First-principles data

PBE predicts that a (11-20)-cut slab of CrNbC2 (about 7 Å thick (on the ordered crystal's own axes), with Al for the outermost Cr) (remark: doubtful) has a work function Φ of 3.9 eV.